First-principles data

As measured, MgGa2O4 (spinel, Fd-3m) has a density of 5.298 g/cm³ (X-ray density).
Task: estimate the GGA-PBEsol result for MgGa2O4 (space group R3m).
Answer: unit-cell parameter a 5.898 Å, unit cell dimension c 14.39 Å, density 5.232 g/cm^3, average nearest-neighbor distance 1.936 Å and mean bond length at the Mg site for 4-fold coordination 1.995 Å

Task: estimate the GGA-PBEsol result for a S_N center in Fe3N (triiron nitride) (space group P6322) (1 in 6).
Answer: unit-cell parameter a 4.648 Å, unit cell dimension c 4.311 Å, average nearest-neighbor distance at the 6-coordinate dopant site 2.103 Å and relative change in volume per atom 4.261 %

When Sc2O3 (cubic, Ia-3) is measured, the density is 3.85 g/cm³.
Task: estimate the GGA-PBE result for Sc2O3 (scandium(III) oxide) (space group R-3c).
Answer: unit-cell parameter a 5.372 Å, unit cell dimension c 14.36 Å, density 3.830 g/cm^3, average nearest-neighbor distance 2.079 Å and mean bond length at the Sc site for 6-fold coordination 2.147 Å

Task: estimate the rev-vdW-DF2 result for SnGeSSe (space group Pm).
Answer: unit-cell parameter a 4.417 Å, lattice parameter b 3.939 Å, unit cell dimension c 11.11 Å, density 5.196 g/cm^3, average nearest-neighbor distance 2.553 Å and lattice angle β of the conventional cell 90.27 deg

As measured, unstrained WSi2 (body-centered tetragonal, I4/mmm) has a = 3.22, c = 7.87 Å (X-ray diffraction).
Q: What does GGA-PBEsol give for tetragonal tungsten disilicide (space group I4/mmm) (under -1.2% of biaxial strain in the (001) plane)?
A: The unit-cell parameter a is 3.165 Å and the unit cell dimension c is 7.856 Å.

Task: estimate the GGA-PBEsol result for B substituting for C (next to 4 Mo and 2 W) in WMoC2 (space group Pmm2) (6.25% B).
Answer: unit-cell parameter a 2.822 Å, lattice parameter b 2.899 Å, unit cell dimension c 5.021 Å, average nearest-neighbor distance at the 6-coordinate dopant site 2.207 Å and relative change in volume per atom 0.550 %

Q: What does GGA-PBEsol give for an Al_Zn center (site 3 of 3) in In2Zn3O6 (space group R3m) (11.1% Al)?
A: The unit-cell parameter a is 3.377 Å, the unit cell dimension c is 41.95 Å, the average nearest-neighbor distance at the 4-coordinate dopant site is 1.799 Å and the relative change in volume per atom is -0.731 %.

Q: What does GGA-PBE give for Nb substituting for Ta in TaMo2N3 (space group Pmm2) (25% Nb)?
A: The unit-cell parameter a is 2.903 Å, the lattice parameter b is 8.592 Å, the unit cell dimension c is 5.030 Å, the average nearest-neighbor distance at the 6-coordinate dopant site is 2.209 Å and the relative change in volume per atom is -0.084 %.

Task: estimate the GGA-PBE result for Be3MgO4 (space group P3m1).
Answer: unit-cell parameter a 2.864 Å, unit cell dimension c 9.314 Å, density 2.894 g/cm^3, average nearest-neighbor distance 1.665 Å and min. internuclear distance 1.613 Å

Q: What does r²SCAN give for Cu2SeBr (space group R3m)?
A: The unit-cell parameter a is 3.887 Å and the unit cell dimension c is 19.79 Å.

Q: What does GGA-PBE give for PbSiGe2 (space group R3m)?
A: The unit-cell parameter a is 4.228 Å, the unit cell dimension c is 21.18 Å, the density is 5.781 g/cm^3, the average nearest-neighbor distance is 2.516 Å and the min. internuclear distance is 2.412 Å.

Task: estimate the r²SCAN result for Ca substituting for Sc (site 2 of 2) in Sc4Y3N7 (space group C2/m) (8.33% Ca).
Answer: unit-cell parameter a 11.01 Å, lattice parameter b 3.333 Å, unit cell dimension c 9.959 Å, average nearest-neighbor distance at the 6-coordinate dopant site 2.437 Å and relative change in volume per atom 1.232 %

Task: estimate the GGA-PBE result for a Ga_Si center (site 4 of 8) in GeSi2 (space group P1) (1 in 16).
Answer: unit-cell parameter a 3.934 Å, lattice parameter b 6.801 Å, unit cell dimension c 10.46 Å, average nearest-neighbor distance at the 4-coordinate dopant site 2.428 Å and relative change in volume per atom 0.715 %

Task: estimate the LDA result for a Ta_Mo center in MoW2Si6 (space group C222) (1 in 4).
Answer: unit-cell parameter a 4.578 Å, lattice parameter b 7.924 Å, unit cell dimension c 6.533 Å, average nearest-neighbor distance at the 10-coordinate dopant site 2.615 Å and relative change in volume per atom 0.615 %

Q: What does rev-vdW-DF2 give for PtSnS4 (space group P3m1)?
A: The unit-cell parameter a is 3.621 Å and the unit cell dimension c is 11.14 Å.

Q: What does GGA-PBEsol give for a Li_Mg center in NiAs-type magnesium sulphide (1 in 18)?
A: The unit-cell parameter a is 3.611 Å, the unit cell dimension c is 6.151 Å, the average nearest-neighbor distance at the 6-coordinate dopant site is 2.603 Å and the relative change in volume per atom is -0.470 %.